PBEsol on r²SCAN geometries gives an extra Be atom in amorphous Ir45Ta55 (relaxed from the largest voids, mean over sites) (remark: the same calculation in r2SCAN missed its lab check; a learned potential made the glass; single hops understate the barrier to diffusion) an energy barrier of the most facile single hop of 1.31 eV. r²SCAN+rVV10 predicts that a neutral N atom on Ge's site in unpassivated Ge(111)-2×2 surface with germanium adatoms (surface cell area 1.66 nm²) (remark: includes a rearrangement of the surface) has a mean length of the N atom's bonds to the host (in an adatom's place) of 1.92 Å, a mean length of the N atom's bonds to the host (in the top atomic layer (a site that bears an adatom)) of 1.94 Å and a mean N–host bond length d_avg at a site in the second atomic layer of 2.04 Å. DFT (r2SCAN) predicts that an O atom (bonded to 1 Ga and 3 Zn at 1.87 to 2.11 Å) in amorphous Ga-Zn oxide (Ga:Zn = 1:2) (defect-free, quenched sample 6) (remark: such values missed their lab check; a learned potential made the glass) has a C_Q (e²qQ/h) of ¹⁷O of 2.81 MHz and an asymmetry parameter η of the electric field gradient tensor of 0.61. harmonic transition-state theory on rev-vdW-DF2 gives the elementary step SiH₂I₂* → SiHI₂* + H* on NiSi(111) (Ni/Si termination, I precoverage 5.2 nm⁻²) (1.16 nm² surface supercell) (remark: this method missed its lab check on clean surfaces' barriers; it may split as it lands; the layer rearranges into a higher form than its reference, and a lower one may exist) a log10(k1/s⁻¹), forward step, T = 200 °C of 5.2, a log10(k1/s⁻¹), forward step, T = 300 °C of 6.4 and a log10(k1/s⁻¹), forward step, T = 400 °C of 7.2. hybrid DFT (HSE06) predicts that the complex formed by Sb at the Si position and P at the Ge position (SbSi–PGe) in zinc-blende SiGe (an ordered alloy, charge +1, spin 1/2, about C3v symmetry, nucleus: Sb with 3 Ge at 2.61 Å and 1 P at 2.76 Å, part of the defect, 2.76 Å from the atom with the most spin) has a ¹²¹Sb nuclear quadrupole coupling constant of -128 MHz, a ηQ of 0.00, a local spin population from Voronoi analysis of 0.226 electrons, a local s-channel spin population (PAW-sphere projection) of 0.069 electrons, a Np↑ − Np↓ in the atom's PAW sphere of 0.093 electrons and a d-projected spin magnetization within the atom's PAW sphere of 0.002 electrons. r²SCAN+rVV10//rev-vdW-DF2 gives the surface reaction SiH₂I₂* → SiHI₂* + H* on silicon-terminated tetragonal WSi₂(112) precovered with 9.6 CO/nm² (1.24 nm² surface supercell) (remark: the same calculation in rev-vdW-DF2 missed its lab check on clean surfaces' barriers; the layer has a lower arrangement that the search missed; the surface itself rearranges; counts from the reactant's rearranged layer; the search may have missed a lower arrangement of the layer; may include a further rebuilding of the surface; the layer is metastable; only an estimate, as no saddle converged; the top lies below the separated reactants or products) an Ea,app (from the gas-phase reactant) of 0.83 eV. rev-vdW-DF2 with HSE06 band edges predicts that Au at the Pb position (AuPb) in tetragonal perovskite PbTiO₃ (chemical potentials referenced to the elemental phases) (remark: not checked against measurements) has a formation energy ΔEf with the Fermi level at the center of the bandgap of 3.68 eV and a most stable charge state with the Fermi level at midgap of -1 e. DFT (PBEsol) predicts that the band of the bend of OH bonded to Si (mixed with the Si-O stretch of OH bonded to Si; motion of the slab's own bonds; the lower in wavenumber of 2 such; one mode per cell) at the reacting site before the step O-SiMe3* + ZrCl4 → O-ZrCl3* + SiMe3Cl (earlier: SiMe3(NMe2) binds at O-H and loses NMe2 as HNMe2) on (101) surface of α-cristobalite SiO₂ with 4.9 Q³ silanols/nm² (1.6 nm² supercell) (remark: not checked against measurements) has an IR band intensity per simulation cell (electric field along the surface normal) of 6.7 km/mol. r²SCAN-D4//ωB97X-D3(BJ) predicts that the gas-phase dissociative ionization e⁻ + Ti(NMe2)(OH)2 → Ti(OH)2 + NMe2⁺ (rearranged) + 2 e⁻ (remark: not checked against measurements) has a thermodynamic threshold energy at 0 K of 9.49 eV. r²SCAN on HSE06 geometries predicts that Mn at the Ti position (MnTi) in rutile TiO₂ (P4₂/mnm) (charge 0, spin 3/2, about D2h symmetry, nucleus: Mn with 6 O at 1.90 to 1.93 Å, part of the defect and with the most spin) has a local spin population from Voronoi analysis of 2.801 electrons. DFT (r2SCAN) predicts that Rh at the Si position (RhSi) in TiSi₂ (Cmcm) (lowest-energy inequivalent site) (remark: not checked against measurements) has a solution energy of Rh relative to bulk Rh and bulk Si of -0.82 eV. HSE06-D3(BJ)//r²SCAN+rVV10 predicts that the reaction O-AlH2(NEtMe2)* + H2O → O-AlH(OH)(NEtMe2)* + H2 (co-reactant's ligand exchange; following O-H* + AlH3(NEtMe2) → O-AlH2(NEtMe2)* + H2; the grafted Al is bonded to one O and one OH of the surface) on hydroxylated α-Al2O3(0001), with 15.3 bridging OH per nm² (1.37 nm² cell) (remark: not checked against measurements) has a ΔE_ads before reaction (negative if bound) of -0.66 eV. r²SCAN with half a core hole gives an O atom (neighbours Ga at 1.90 Å (which has 5 O), Ga at 1.98 Å (4 O), In at 2.11 Å (5 O), Zn at 2.20 Å (5 O); 2.47 Å from the defect) at an O vacancy (charge 0; the missing O was bonded to 2 In and 2 Ga; nearest metals Ga at 1.6 Å, In at 1.8 Å, In at 2.5 Å, Ga at 2.8 Å and Zn at 2.9 Å) in amorphous In-Ga-Zn oxide (In:Ga:Zn = 2:3:1) (remark: such values missed their lab check; a learned potential made the glass) an O K-edge absorption onset shift relative to the same atom without the defect of -0.65 eV and a centre-of-gravity shift of the O K-edge absorption spectrum with respect to the same atom in the defect-free cell of -0.57 eV. HSE06 on r²SCAN+rVV10 geometries predicts that α-PbO2-type TiO2 with 4 V for Ti and 1 Ti vacancy in 16 formula units (lowest-energy configuration found, zero stress, space group C2) (remark: not checked against measurements; the α-PbO2-type cell's phonons weren't tested) has a theoretical E_gap of 3.49 eV. B3LYP-D4/C-PCM gives the first intermediate in the aqueous cleavage of the Si-O bond of Si(NH2)2(OH)-OSiH3 (a cluster model of silicon oxynitride) by HF2⁻ with NH4⁺ (3 further explicit waters, etchant at 1 mol/L, its parts already together, associative path; at this point: adduct) a Si–O distance to the leaving group of 1.675 Å, an internuclear separation R(Si–F) of the new bond of 1.717 Å and a ∠(new bond, bond to LG) of 92 deg. r²SCAN+rVV10 gives an uncharged 180° domain wall in an SnS-type monolayer of Pb2SeTe (Pb and Se above, Pb and Te below) (started on a row with an upper metal, two walls per 6 cells) (remark: not checked against measurements; the wall may be at a saddle, and functionals differ widely) a domain wall energy (negative if stripe domains are favored) of 6.95 meV/Å and a maximum polar displacement within a domain as a fraction of the single-domain value of 0.68. rev-vdW-DF2//r²SCAN+rVV10 gives the removal of one surface atom as GeI4(g) on bare buckled-dimer Ge(100), p(2×2) cell, following iodine adsorption to 4.7 × 10¹⁴ cm⁻² (surface unit cell of 1.28 nm²) (remark: not checked against measurements; an upper bound) an energy cost of removal at the easiest site found, with any ligands abstracted from the surface of 4.56 eV. r²SCAN with a full core hole predicts that an O atom (neighbours Zn at 1.98 Å (which has 4 O), Zn at 1.99 Å (4 O), Zn at 2.00 Å (4 O), In at 2.08 Å (5 O); 2.38 Å from the defect) at an O vacancy (charge +2; the missing O was bonded to 2 In and 2 Zn; nearest metals In at 2.4 Å, Zn at 2.5 Å, Zn at 2.7 Å, In at 2.8 Å and Zn at 2.9 Å) in In-Zn-O in the amorphous phase (In:Zn at. ratio 1:2) (spectral broadening 1 eV, measured ZnO peak used as the energy calibration standard) (remark: such values missed their lab check; a learned potential made the glass; includes a lasting rearrangement of the glass) has an O K-edge absorption onset at a cross section of 0.25 Mb of 531.58 eV, a centre of gravity of the oxygen K-edge X-ray absorption spectrum over 528–548 eV of 538.89 eV, a 1st peak energy in O K-XANES (of 5 peaks) of 534.2 eV, an absorption peak position E_peak at the O K edge (peak 2 of 5) of 536.0 eV, an oxygen K-edge NEXAFS peak position (3rd peak out of 5) of 537.7 eV and an oxygen K-edge absorption peak energy (4th of 5 peaks) of 543.9 eV. RPBE//rev-vdW-DF2 gives the reaction Rh(cod)(Cp)* → Rh(cyclo[CH2CH2CHCHCH2CHCHCH])(Cp)* + H* on Rh(211) precovered with 7.3 CO per nm² (1.78 nm² cell, cod: 1,5-cyclooctadiene) (remark: an adsorbate's ring lies on the surface, and has nearly left its metal; the barrier may be far too high, as the path may not begin at the reactant's lowest pose; the reactant is unbound in this method, so this means little) an ETS − EIS, with the adsorbed reactant as initial state of 1.92 eV. r²SCAN on HSE06 geometries gives Ir at the Ti position (IrTi) in tetragonal SrTiO₃ (charge +2, spin 3/2, about C1 symmetry, nucleus: O with 2 Ti at 1.91 to 2.01 Å and 2 Sr at 2.70 to 2.72 Å, 4.31 Å from the atom with the most spin, mean of 6 alike) (remark: some of the distortion may be the host's own; in a test radical the isotropic part was over 25% off the all-electron value) an isotropic ¹⁷O hyperfine constant A_iso of -0.53 MHz and a ¹⁷O anisotropic hfi parameter (A∥ − a)/2 of -0.61 MHz. ωB97M-V without VV10//ωB97X-D3(BJ) predicts that gaseous Hf(NHMe)(NMe2)3 (name: tris(dimethylamido)(methylamido)hafnium) (remark: not checked against measurements) has a mean electronic polarisability at zero frequency of 25.3 Å³. harmonic transition-state theory on rev-vdW-DF2 gives the reaction AlH(CH3)2* → Al(CH3)2* + H* on Al-terminated θ-CuAl2(001) precovered with 2.2 hfac per nm² (1.83 nm² cell, hfac: hexafluoroacetylacetonate) (remark: this method missed its lab check on clean surfaces' barriers; the layer rearranges into a lower form than its reference; the layer has a lower arrangement that the search missed; counts from the reactant's rearranged layer; the search may have missed a lower arrangement of the layer) a log10(k1/s⁻¹), forward step, T = 200 °C of 7.9, a log10(k1/s⁻¹), forward step, T = 300 °C of 8.9, a log10(k1/s⁻¹), forward step, T = 400 °C of 9.6 and a log10 of the site-normalized backward rate constant in s⁻¹ at unit coverages, 300 °C of 10.8. DFT (r2SCAN) gives P at the Si position (PSi) in zircon (ZrSiO₄) (M_tot = 1 μ_B at q = 0, M_tot = 0 μ_B at q = -1, metastable state at q = 0) (remark: one charge is never the lowest (negative U); it has rearranged away from the named sites; a lower electronic state was found; such values missed their lab check) a ΔE_rel at q = 0, initial geometry q = -1 of 2.76 eV and a ΔE_rel at q = -1, initial geometry q = 0 of 1.76 eV. r²SCAN with HSE06 band edges predicts that Ir at the Al position (IrAl) in InAlP₂ (P4̄m2) (at the chemical-potential limit giving the lowest formation energy, Δμ(Ir) = -1.21 eV, Δμ(Al) = -0.86 eV (elemental references)) (remark: a lower state may be missing; not checked against measurements) has an E_form at the VBM (q = +1) of 2.02 eV, an E_form at the VBM (q = 0) of 2.75 eV and a formation energy ΔEf with the Fermi level at the center of the bandgap of 2.75 eV.